{"compound": "amorphous oxide with a metal composition of In:Ga:Zn = 3:2:1", "system": "O atom (bonded to 3 In and 1 Zn; 3.24 Å from the defect) at an O vacancy holding one H (charge +1; as H on metal; the missing O was bonded to 1 In, 1 Ga and 1 Zn; nearest metals Ga at 1.8 Å, Zn at 1.9 Å, In at 2.3 Å, Ga at 3.2 Å and Ga at 3.5 Å)", "method": "DFT (r2SCAN)", "remark": "such values missed their lab check; a learned potential made the glass", "NQCC C_Q for ¹⁷O [MHz]": 3.04, "EFG asymmetry parameter η": 0.76}
{"compound": "amorphous ternary oxide containing indium and gallium in a mole ratio of 1 to 5", "system": "O atom (bonded to 3 Ga; 2.44 Å from the defect) at an O vacancy holding two H (charge +2; as one H on metal and a hydroxyl; the missing O was bonded to 3 Ga; nearest metals Ga at 1.9 Å, Ga at 1.9 Å, Ga at 3.1 Å, Ga at 3.8 Å and Ga at 3.9 Å)", "method": "LAK on r2SCAN geometries", "remark": "such values missed their lab check; a learned potential made the glass", "NQCC C_Q for ¹⁷O [MHz]": 5.18}
{"compound": "amorphous In-Ga-Zn oxide (In:Ga:Zn = 3:1:1)", "system": "O atom (bonded to 2 In, 1 Ga and 1 Zn; 3.19 Å from the defect) at an O vacancy holding one H (charge +1; as H on metal; the missing O was bonded to 1 In and 2 Ga; nearest metals Ga at 1.9 Å, Ga at 2.2 Å, In at 2.8 Å, In at 3.4 Å and In at 3.5 Å)", "method": "LAK on r2SCAN geometries", "remark": "such values missed their lab check; a learned potential made the glass", "NQCC C_Q for ¹⁷O [MHz]": 3.13}
{"compound": "amorphous ternary oxide containing indium and gallium in a mole ratio of 1 to 1", "system": "O atom (bonded to 2 In and 1 Ga; 3.10 Å from the defect) at an O vacancy holding two H (charge +2; as one H on metal and a hydroxyl; the missing O was bonded to 3 In and 1 Ga; nearest metals In at 2.0 Å, In at 2.2 Å, Ga at 2.4 Å, In at 2.8 Å and In at 3.8 Å)", "method": "LAK on r2SCAN geometries", "remark": "such values missed their lab check; a learned potential made the glass", "NQCC C_Q for ¹⁷O [MHz]": 4.37}
{"compound": "amorphous Ga-Zn oxide (Ga:Zn = 1:1)", "system": "O atom (bonded to 3 Ga and 1 Zn at 1.92 to 2.22 Å), defect-free, quenched sample 5", "method": "LAK on r2SCAN geometries", "remark": "such values missed their lab check; a learned potential made the glass", "NQCC C_Q for ¹⁷O [MHz]": 3.55}
{"compound": "amorphous ternary oxide containing indium and gallium in a mole ratio of 2 to 1", "system": "O atom (bonded to 3 In; 2.69 Å from the defect) at an O vacancy holding one H (charge -1; as H on metal; the missing O was bonded to 2 In and 2 Ga; nearest metals In at 1.9 Å, Ga at 2.1 Å, In at 2.2 Å, Ga at 2.3 Å and Ga at 3.4 Å)", "method": "DFT (r2SCAN)", "remark": "such values missed their lab check; a learned potential made the glass; it may ionize in a larger cell; metals trap two of the electrons, and in HSE06 such forms are almost never as stable as charge +1; includes a lasting rearrangement of the glass", "NQCC C_Q for ¹⁷O [MHz]": 5.39, "EFG asymmetry parameter η": 0.15}
{"compound": "amorphous In-Ga-Zn oxide (In:Ga:Zn = 1:1:4)", "system": "O atom (bonded to 1 In, 1 Ga and 1 Zn; 3.95 Å from the defect) at interstitial H (charge -1; as a hydroxyl; nearest metals Zn at 2.4 Å, Ga at 2.6 Å, Zn at 2.6 Å, Ga at 2.7 Å and Zn at 2.8 Å)", "method": "DFT (r2SCAN)", "remark": "such values missed their lab check; a learned potential made the glass; the structure isn't a minimum in HSE06; it may ionize in a larger cell; metals trap two of the electrons, and in HSE06 such forms are almost never as stable as charge +1; includes a lasting rearrangement of the glass", "NQCC C_Q for ¹⁷O [MHz]": 3.84, "EFG asymmetry parameter η": 0.68}
{"compound": "amorphous ternary oxide containing indium and zinc in a mole ratio of 5 to 1", "system": "O atom (bonded to 4 In; 2.66 Å from the defect) at an O vacancy (charge +2; the missing O was bonded to 4 In; nearest metals In at 2.4 Å, In at 2.4 Å, In at 2.5 Å, In at 2.6 Å and Zn at 3.7 Å)", "method": "DFT (r2SCAN)", "remark": "such values missed their lab check; a learned potential made the glass", "NQCC C_Q for ¹⁷O [MHz]": 2.23, "EFG asymmetry parameter η": 0.70}
{"compound": "amorphous form of In2O3", "system": "O atom (bonded to 4 In; 2.60 Å from the defect) at an O vacancy with one H 3.8 Å away (charge -1; as H on metal; the missing O was bonded to 3 In; the metals nearest to the vacant site are In at 1.8 Å, In at 1.9 Å, In at 2.2 Å, In at 3.5 Å and In at 3.5 Å)", "method": "HSE06 on r2SCAN geometries", "remark": "such values missed their lab check; a learned potential made the glass; it may ionize in a larger cell; metals trap two of the electrons, and in HSE06 such forms are almost never as stable as charge +1", "NQCC C_Q for ¹⁷O [MHz]": -3.77}
{"compound": "amorphous ternary oxide containing gallium and zinc in a mole ratio of 2 to 1", "system": "O atom (bonded to 3 Ga; 3.94 Å from the defect) at interstitial H (charge -1; as a hydroxyl; nearest metals Ga at 2.4 Å, Ga at 2.5 Å, Ga at 2.6 Å, Ga at 2.8 Å and Zn at 3.0 Å)", "method": "HSE06 on r2SCAN geometries", "remark": "such values missed their lab check; a learned potential made the glass; metals trap two of the electrons; includes a lasting rearrangement of the glass", "NQCC C_Q for ¹⁷O [MHz]": 6.75}
{"compound": "amorphous ternary oxide containing indium and zinc in a mole ratio of 2 to 1", "system": "O atom (bonded to 3 In and 1 Zn; 3.21 Å from the defect) at interstitial H (charge -1; as H on metal; nearest metals Zn at 1.6 Å, Zn at 2.2 Å, Zn at 2.7 Å, In at 2.8 Å and Zn at 3.0 Å)", "method": "HSE06 on r2SCAN geometries", "remark": "such values missed their lab check; a learned potential made the glass; usually not the lowest form at this charge; includes a lasting rearrangement of the glass", "NQCC C_Q for ¹⁷O [MHz]": -1.56}
{"compound": "amorphous In-Ga-Zn oxide (In:Ga:Zn = 2:3:1)", "system": "O atom (bonded to 1 In and 2 Ga at 1.82 to 2.22 Å), defect-free, quenched sample 8", "method": "r2SCAN with semicore states", "remark": "such values missed their lab check; a learned potential made the glass", "NQCC C_Q for ¹⁷O [MHz]": 6.18}
{"compound": "amorphous oxide with a metal composition of In:Ga:Zn = 5:1:6", "system": "O atom (bonded to 1 Ga and 2 Zn; 3.01 Å from the defect) at interstitial H (charge -1; as a hydroxyl; nearest metals Zn at 2.6 Å, In at 2.7 Å, Ga at 2.8 Å, In at 2.9 Å and In at 2.9 Å)", "method": "HSE06 on r2SCAN geometries", "remark": "such values missed their lab check; a learned potential made the glass; it may ionize in a larger cell; metals trap two of the electrons, and in HSE06 such forms are almost never as stable as charge +1", "NQCC C_Q for ¹⁷O [MHz]": 3.22}
{"compound": "amorphous Ga2O3", "system": "O atom (bonded to 3 Ga; 1.93 Å from the defect) at an O vacancy (charge +2; the missing O was bonded to 3 Ga; nearest metals Ga at 1.8 Å, Ga at 2.1 Å, Ga at 2.4 Å, Ga at 2.8 Å and Ga at 3.3 Å)", "method": "LAK on r2SCAN geometries", "remark": "such values missed their lab check; a learned potential made the glass; the structure isn't a minimum in HSE06; includes a lasting rearrangement of the glass", "NQCC C_Q for ¹⁷O [MHz]": 5.67}
{"compound": "amorphous ternary oxide containing gallium and zinc in a mole ratio of 5 to 1", "system": "O atom (bonded to 2 Ga and 1 Zn; 3.75 Å from the defect) at an O vacancy holding one H (charge -1; as H on metal; the missing O was bonded to 3 Ga; nearest metals Ga at 1.6 Å, Ga at 1.7 Å, Ga at 2.1 Å, Ga at 3.2 Å and Ga at 3.6 Å)", "method": "HSE06 on r2SCAN geometries", "remark": "such values missed their lab check; a learned potential made the glass; metals trap two of the electrons", "NQCC C_Q for ¹⁷O [MHz]": 4.71}
{"compound": "amorphous In-Zn oxide (In:Zn = 1:1)", "system": "O atom (bonded to 3 In and 1 Zn; 2.80 Å from the defect) at interstitial H (charge -1; as a hydroxyl; nearest metals Zn at 2.5 Å, Zn at 2.6 Å, Zn at 2.7 Å, In at 2.9 Å and Zn at 3.2 Å)", "method": "HSE06 on r2SCAN geometries", "remark": "such values missed their lab check; a learned potential made the glass; it may ionize in a larger cell; metals trap two of the electrons, and in HSE06 such forms are almost never as stable as charge +1", "NQCC C_Q for ¹⁷O [MHz]": 2.86}